r²SCAN gives the 193Ir Mössbauer spectrum of Al₃PtIr₂Zr₃ in P6̄2m a δ(Ir) relative to metallic Ir of 1.83 mm/s.

r²SCAN+rVV10 shifted to the HSE06 gap predicts that Sr₂IBr₃ in R3̄m has a n_o(589 nm) of 1.82 and a refractive index along the c axis at 589 nm of 1.80.

r²SCAN predicts that CuPdTa₃ in I4mm has a ⟨V_Bader⟩(Ta) of 16.4 Å³, a ⟨V_Bader⟩(Pd) of 17.9 Å³ and a ⟨V_Bader⟩(Cu) of 13.5 Å³.

r²SCAN+U predicts that UHgTl₂Br₈ in P2/m has a J_s of 0.050 T.

r²SCAN gives La2MnCu3Ge4 in P-4m2 a Drude plasma energy ħΩ_p of 3.39 eV, a Fermi velocity v_F (rms) of 5.69 ×10⁵ m/s, a product of electrical resistivity ρ and carrier mean free path λ of 26.7 ×10⁻¹⁶ Ω m², a minimum unscreened plasma frequency of 2.54 eV, a largest intraband plasma frequency of 3.74 eV and a resistivity–mean free path product along the best axis of 22.0 ×10⁻¹⁶ Ω m².

r²SCAN+rVV10 gives Ga₃In₂TlI₆ in C2/m an energy above the convex hull of 109 meV/atom, a cohesive energy of 2.52 eV/atom, a density ρ of 5.17 g/cm3 and a spin-orbit-corrected formation energy per atom of -0.378 eV/atom.

r²SCAN predicts that NbCr2Ni9 in P4/mmm has a partial DOS of Nb 4d states at E_F per eV and Nb atom of 0.21, a partial DOS of Cr 3d states at E_F per eV and Cr atom of 1.05 and a partial DOS of Ni 3d states at E_F per eV and Ni atom of 0.42.

r²SCAN predicts that Ni₄LaSrSi₂ in P6̄m2 has a ⟨V_Bader⟩(Sr) of 19.9 Å³, a ⟨V_Bader⟩(La) of 22.6 Å³, a ⟨V_Bader⟩(Ni) of 16.0 Å³ and a ⟨V_Bader⟩(Si) of 18.4 Å³.